Relaxed structures from a DFT study of the gas-phase oxidative addition Rh(CH2CHCH2)(CO) + SiHCl3 → RhH(CH2CHCH2)(SiCl3)(CO)

They can include metastable forms and fragments. Learned potentials proposed many of the starting structures.

A free molecule (4 C, 3 Cl, 6 H, 1 O, 1 Rh and 1 Si atoms, singlet), relaxed in ωB97X-D3(BJ):
16
pbc="F F F"
Rh 0.279 -0.162 0.622
C 0.132 -1.296 -1.192
H 0.664 -2.2 -0.863
H 0.436 -0.909 -2.168
C -1.187 -1.058 -0.731
H -1.816 -0.349 -1.281
C -1.53 -1.387 0.593
H -2.484 -1.062 1.013
H -1.083 -2.278 1.058
C 0.091 0.694 2.328
O -0.026 1.231 3.323
Cl -0.583 2.36 -1.459
Si 1.077 1.616 -0.478
Cl 1.731 3.161 0.698
Cl 2.469 1.404 -1.97
H 1.83 0.234 0.508

The reactants' complex (4 C, 3 Cl, 6 H, 1 O, 1 Rh and 1 Si atoms, singlet), relaxed in ωB97X-D3(BJ):
16
pbc="F F F"
Rh 0.277 -0.399 0.698
C 0.067 -1.652 -1.042
H 0.807 -1.614 -1.843
H -0.027 -2.615 -0.519
C -0.999 -0.734 -1.013
H -1.025 0.082 -1.743
C -1.774 -0.634 0.172
H -2.477 0.196 0.279
H -2.046 -1.553 0.709
C 0.02 0.611 2.312
O -0.169 1.209 3.257
Cl 1.917 1.19 -2.068
Si 1.185 1.465 -0.179
H 2.093 2.283 0.632
Cl -0.461 2.713 -0.458
Cl 2.612 -0.55 0.805
